| crystal | space group | theory | remark | result |
|---|---|---|---|---|
| V$_3$Cr$_2$ | I4/mmm | GGA-PBEsol | - | elastic constant C33 366.7 GPa; elastic constant C44 15.17 GPa; Poisson's ratio (Hill average) 0.421 |
| V$_3$WAl$_2$C$_2$ | P3m1 | GGA-PBEsol | - | elastic constant C33 337.4 GPa; elastic constant C44 158.4 GPa; Poisson's ratio (Hill average) 0.209; longitudinal speed of sound in a polycrystal 7.280 km/s; transverse speed of sound in a polycrystal 4.417 km/s; elastic Debye temperature 633.7 K |
| HfFeNiSi$_2$ | I$\bar{4}$m2 | GGA-PBEsol | - | elastic constant C33 338.2 GPa; elastic constant C44 112.2 GPa; Poisson's ratio (Hill average) 0.275; longitudinal speed of sound in a polycrystal 6.205 km/s; transverse speed of sound in a polycrystal 3.457 km/s; elastic Debye temperature 485.4 K |
| Ir$_2$PtNiAl$_4$ | P4mm | GGA-PBEsol | - | elastic constant C33 246.3 GPa; elastic constant C44 117.9 GPa; Poisson's ratio (Hill average) 0.324; longitudinal speed of sound in a polycrystal 5.298 km/s; transverse speed of sound in a polycrystal 2.701 km/s; elastic Debye temperature 381.2 K |
| FePdP | P4/nmm | GGA-PBEsol | - | elastic constant C33 365.4 GPa; elastic constant C44 37.52 GPa; Poisson's ratio (Hill average) 0.366; longitudinal speed of sound in a polycrystal 5.781 km/s; transverse speed of sound in a polycrystal 2.659 km/s; elastic Debye temperature 386.1 K |
| Sc$_6$CuTe$_2$ | P$\bar{6}$2m | r²SCAN | - | elastic constant C33 116.9 GPa; elastic constant C44 59.31 GPa; Poisson's ratio (Hill average) 0.241; longitudinal speed of sound in a polycrystal 5.309 km/s; transverse speed of sound in a polycrystal 3.100 km/s; elastic Debye temperature 365.7 K |
| Cu$_2$ZrF$_8$ | I422 | GGA-PBEsol | - | elastic constant C33 180.0 GPa; elastic constant C44 35.37 GPa; largest spin moment on one atom 0.720 μB; Poisson's ratio (Hill average) 0.274 |
| orthorhombic RbLi2F3 | No. 71 | GGA-PBEsol | - | elastic constant C33 86.73 GPa; elastic constant C44 18.69 GPa; Poisson's ratio (Hill average) 0.341 |
| IrNi$_5$Zn$_4$ | P4/mmm | GGA-PBEsol | - | elastic constant C33 229.4 GPa; elastic constant C44 128.5 GPa; Poisson's ratio (Hill average) 0.305; longitudinal speed of sound in a polycrystal 5.383 km/s; transverse speed of sound in a polycrystal 2.850 km/s; elastic Debye temperature 418.5 K |
| MgY$_2$Ni | P4/mmm | HSE | - | elastic constant C33 54.00 GPa; elastic constant C44 31.84 GPa; Poisson's ratio (Hill average) 0.292 |
| NbW$_2$Mo$_4$ | I4mm | GGA-PBEsol | - | elastic constant C33 484.9 GPa; elastic constant C44 109.5 GPa; Poisson's ratio (Hill average) 0.301; longitudinal speed of sound in a polycrystal 5.918 km/s; transverse speed of sound in a polycrystal 3.156 km/s; elastic Debye temperature 419.1 K |
| Y$_2$Rh$_2$Au | P4/mbm | GGA-PBEsol | - | elastic constant C33 157.0 GPa; elastic constant C44 42.59 GPa; Poisson's ratio (Hill average) 0.365; longitudinal speed of sound in a polycrystal 4.168 km/s; transverse speed of sound in a polycrystal 1.921 km/s; elastic Debye temperature 239.2 K |
| TaWMoSi$_6$ | I4mm | GGA-PBEsol | - | elastic constant C33 505.4 GPa; elastic constant C44 207.6 GPa; Poisson's ratio (Hill average) 0.175; longitudinal speed of sound in a polycrystal 7.282 km/s; transverse speed of sound in a polycrystal 4.568 km/s; elastic Debye temperature 626.5 K |
| Ti5Ru3 | P4/mmm | GGA-PBEsol | - | elastic constant C33 311.9 GPa; elastic constant C44 88.05 GPa; Poisson's ratio (Hill average) 0.283; longitudinal speed of sound in a polycrystal 6.453 km/s; transverse speed of sound in a polycrystal 3.547 km/s; elastic Debye temperature 481.7 K |
| CaY$_2$O$_2$ | I4/mmm | GGA-PBEsol | - | elastic constant C33 58.00 GPa; elastic constant C44 11.98 GPa; Poisson's ratio (Hill average) 0.263; longitudinal speed of sound in a polycrystal 4.754 km/s; transverse speed of sound in a polycrystal 2.698 km/s; elastic Debye temperature 303.6 K |
| Ni$_7$GaP$_2$ | I4/mmm | GGA-PBEsol | - | elastic constant C33 298.9 GPa; elastic constant C44 101.2 GPa; Poisson's ratio (Hill average) 0.326; longitudinal speed of sound in a polycrystal 6.331 km/s; transverse speed of sound in a polycrystal 3.219 km/s; elastic Debye temperature 478.4 K |
| IrRhNi$_2$Al$_4$ | R$\bar{3}$m | GGA-PBEsol | - | elastic constant C33 352.1 GPa; elastic constant C44 40.07 GPa; Poisson's ratio (Hill average) 0.410; longitudinal speed of sound in a polycrystal 5.382 km/s; transverse speed of sound in a polycrystal 2.103 km/s; elastic Debye temperature 304.6 K |
| TiTa$_5$Al$_2$C$_4$ | P$\bar{3}$m1 | HSE | - | elastic constant C33 393.0 GPa; elastic constant C44 180.8 GPa; Poisson's ratio (Hill average) 0.215 |
| Ti$_2$Mn$_3$Si | P6$_3$/mmc | GGA-PBEsol | - | elastic constant C33 388.8 GPa; elastic constant C44 100.0 GPa; Poisson's ratio (Hill average) 0.291; longitudinal speed of sound in a polycrystal 7.595 km/s; transverse speed of sound in a polycrystal 4.121 km/s; elastic Debye temperature 592.0 K |
| Sc$_2$Au$_3$In | P$\bar{3}$m1 | GGA-PBEsol | - | elastic constant C33 173.4 GPa; elastic constant C44 25.71 GPa; Poisson's ratio (Hill average) 0.373; longitudinal speed of sound in a polycrystal 3.649 km/s; transverse speed of sound in a polycrystal 1.641 km/s; elastic Debye temperature 207.1 K |
| In$_2$Al$_5$P$_3$Sb$_4$ | R3m | GGA-PBEsol | - | elastic constant C33 115.9 GPa; elastic constant C44 25.39 GPa; Poisson's ratio (Hill average) 0.289; Vickers hardness (empirical estimate) 4.348 GPa |
| V4Al3 | I4/mmm | GGA-PBEsol | - | elastic constant C33 240.2 GPa; elastic constant C44 119.2 GPa; Poisson's ratio (Hill average) 0.237; longitudinal speed of sound in a polycrystal 7.577 km/s; transverse speed of sound in a polycrystal 4.447 km/s; elastic Debye temperature 608.6 K |
| Sc$_2$Co$_3$Ga | P6$_3$/mmc | r²SCAN | doubtful: the cells may be in different spin or electronic states, so their differences needn't come from the stated change | elastic constant C33 260.0 GPa; elastic constant C44 44.14 GPa |
| Y$_2$Ni$_4$GeAs$_3$ | P$\bar{4}$m2 | GGA-PBEsol | - | elastic constant C33 201.4 GPa; elastic constant C44 58.65 GPa; Poisson's ratio (Hill average) 0.342 |